Simulation summary

compound  system  method  remark  result
the reaction H2* → 2 H* on Si-terminated tetragonal WSi2(112) precovered with 9.6 Cl per nm²  1.24 nm² cell  rev-vdW-DF2  the barrier may be far too high, as the path may not begin at the reactant's lowest pose; the saddle has no imaginary mode on a rigid slab; the surface itself rearranges; counts from the reactant's rearranged layer; the search may have missed a lower arrangement of the layer; may include a further rebuilding of the surface; DFT didn't follow the whole path  H–H separation in the transition state of the bond undergoing scission 0.77 Å; net atomic Bader charges summed over the adsorbate in the transition state -0.01 e; ZPE correction to the forward barrier 0.07 eV
the reaction H2* → 2 H* on Rh(111) precovered with 4.0 CHC per nm²  1.01 nm² cell  rev-vdW-DF2  the surface itself rearranges  H–H separation in the transition state of the bond undergoing scission 1.03 Å; ν_imag of the transition state (magnitude, slab frozen) 406 cm^-1; net atomic Bader charges summed over the adsorbate in the transition state 0.00 e; ZPE correction to the forward barrier -0.05 eV
the reaction H2* → 2 H* on Ru(10-15) precovered with 14.8 H per nm²  1.35 nm² cell  rev-vdW-DF2  the layer has a lower arrangement that the search missed  H–H separation in the transition state of the bond undergoing scission 1.16 Å; ν_imag of the transition state (magnitude, slab frozen) 669 cm^-1; net atomic Bader charges summed over the adsorbate in the transition state -0.10 e; ZPE correction to the forward barrier -0.08 eV
the reaction H2* → 2 H* on Mo(110) precovered with 12.5 NH per nm²  1.12 nm² cell  rev-vdW-DF2  -  H–H separation in the transition state of the bond undergoing scission 1.11 Å; ν_imag of the transition state (magnitude, slab frozen) 674 cm^-1; net atomic Bader charges summed over the adsorbate in the transition state -0.37 e; ZPE correction to the forward barrier 0.00 eV